wurtzite ZnO (P63mc), Na on Zn's site next to Na on Zn's site by DFT-HSE06 (remark: a level of Na_Zn may be missing) => pairing energy (isolated defects minus complex) for (Na(Zn)-Na(Zn))⁻¹ formed from Na(Zn)⁻¹ + Na(Zn)⁻¹ + h⁺ 0.47 eV, pairing energy (isolated defects minus complex) for (Na(Zn)-Na(Zn))⁻² formed from Na(Zn)⁻¹ + Na(Zn)⁻¹ -0.57 eV